{"formula": "near-interface O dangling-bond defect (O bonded to two Hf) with additional H in a-HfO2/monolayer MoS2", "case": "depth in a-HfO2 = 1.4 Å, relative to interface 2", "xc": "r²SCAN+rVV10", "remark": "one site in one model; this method missed its lab check", "O-H bond distance, charge state 0 [Å]": 0.965, "harmonic O–H stretching wavenumber in charge state 0 [cm^-1]": 3764, "anharmonic ν(O-H), q = 0 [cm^-1]": 3587, "harmonic O-D stretch wavenumber at charge state 0 [cm^-1]": 2740, "anharmonic O-D stretch wavenumber at charge state 0 [cm^-1]": 2646}
{"formula": "oxygen-vacancy–hydrogen complex near the interface of Al2O3-capped GaN(0001)", "case": "interface 2 between GaN (N face, (000-1)) and amorphous Al2O3, 1.1 Å into the Al2O3", "xc": "r²SCAN", "remark": "one site in one model; the passivant doesn't stay bonded at the defect; the defect moves or rebonds away from this site; its depth differs with its charge; this method missed its lab check", "O-H bond distance, charge state +3 [Å]": 0.995, "harmonic O–H stretching wavenumber in charge state +3 [cm^-1]": 3147, "anharmonic ν(O-H), q = +3 [cm^-1]": 2799, "harmonic O-D stretch wavenumber at charge state +3 [cm^-1]": 2291, "anharmonic O-D stretch wavenumber at charge state +3 [cm^-1]": 2110}
{"formula": "nitrogen-vacancy–hydrogen complex near the interface of Al2SiO5-capped GaN(0001)", "case": "distance from interface 1 1.5 Å, within GaN, (0001) Ga-face in contact with Al2SiO5", "xc": "r²SCAN", "remark": "one site in one model; the passivant doesn't stay bonded at the defect; its depth differs with its charge; this method missed its lab check", "O-H bond distance, charge state +4 [Å]": 0.992, "harmonic O–H stretching wavenumber in charge state +4 [cm^-1]": 3245, "anharmonic ν(O-H), q = +4 [cm^-1]": 2923, "harmonic O-D stretch wavenumber at charge state +4 [cm^-1]": 2363, "anharmonic O-D stretch wavenumber at charge state +4 [cm^-1]": 2195}
{"formula": "complex of one oxygen vacancy and 2 hydrogen atoms near the interface of amorphous SiO2 with the β-Ga2O3(-201) substrate", "case": "interface 1, 1.0 Å deep in β-Ga2O3", "xc": "r²SCAN", "remark": "one site in one model; the passivant doesn't stay bonded at the defect; this method missed its lab check", "O-H bond distance, charge state +4 [Å]": 0.969, "harmonic O–H stretching wavenumber in charge state +4 [cm^-1]": 3710, "anharmonic ν(O-H), q = +4 [cm^-1]": 3536, "harmonic O-D stretch wavenumber at charge state +4 [cm^-1]": 2701, "anharmonic O-D stretch wavenumber at charge state +4 [cm^-1]": 2608}
{"formula": "near-interface O vacancy complexed with 2 H atoms at o-HfO2(100)/a-SiO2", "case": "in o-HfO2, 0.7 Å away from interface 1", "xc": "r²SCAN", "remark": "one site in one model; this method missed its lab check", "O-H bond distance, charge state +2 [Å]": 0.964, "harmonic O–H stretching wavenumber in charge state +2 [cm^-1]": 3771, "anharmonic ν(O-H), q = +2 [cm^-1]": 3596, "harmonic O-D stretch wavenumber at charge state +2 [cm^-1]": 2745, "anharmonic O-D stretch wavenumber at charge state +2 [cm^-1]": 2652}
{"formula": "O vacancy with extra H and F, near the a-SiO2/a-InGaZnO4 interface", "case": "depth in a-InGaZnO4 = 2.2 Å, relative to interface 1", "xc": "r²SCAN", "remark": "one site in one model; this method missed its lab check", "O-H bond distance, charge state +2 [Å]": 1.020, "harmonic O–H stretching wavenumber in charge state +2 [cm^-1]": 2647, "harmonic O-D stretch wavenumber at charge state +2 [cm^-1]": 1927}
{"formula": "an O vacancy with added 2 H near the interface of Al2O3 on cation-terminated In0.5Ga0.5As(001)", "case": "0.1 Å into the In0.5Ga0.5As from interface 1, the upper cation-terminated (001) face of In0.5Ga0.5As against Al2O3", "xc": "r²SCAN", "remark": "one site in one model; this method missed its lab check", "O-H bond distance, charge state +2 [Å]": 0.971, "harmonic O–H stretching wavenumber in charge state +2 [cm^-1]": 3622, "anharmonic ν(O-H), q = +2 [cm^-1]": 3417, "harmonic O-D stretch wavenumber at charge state +2 [cm^-1]": 2637, "anharmonic O-D stretch wavenumber at charge state +2 [cm^-1]": 2528}
{"formula": "defect complex of C_O and H near the interface of amorphous Al2O3 on amorphous InGa3Zn2O8", "case": "depth in a-InGa3Zn2O8 = 1.8 Å, relative to interface 1", "xc": "r²SCAN", "remark": "one site in one model; the passivant doesn't stay bonded at the defect; this method missed its lab check", "O-H bond distance, charge state +7 [Å]": 1.008, "harmonic O–H stretching wavenumber in charge state +7 [cm^-1]": 2890, "anharmonic ν(O-H), q = +7 [cm^-1]": 2392, "harmonic O-D stretch wavenumber at charge state +7 [cm^-1]": 2104, "anharmonic O-D stretch wavenumber at charge state +7 [cm^-1]": 1855}
{"formula": "Sn on Ga's site with added H near the interface of amorphous Al2O3 on β-Ga2O3(-201)", "case": "interface 1, 2.3 Å deep in β-Ga2O3", "xc": "r²SCAN", "remark": "one site in one model; its depth differs with its charge; this method missed its lab check", "O-H bond distance, charge state +2 [Å]": 1.031, "harmonic O–H stretching wavenumber in charge state +2 [cm^-1]": 2484, "anharmonic ν(O-H), q = +2 [cm^-1]": 1849, "harmonic O-D stretch wavenumber at charge state +2 [cm^-1]": 1809, "anharmonic O-D stretch wavenumber at charge state +2 [cm^-1]": 1473}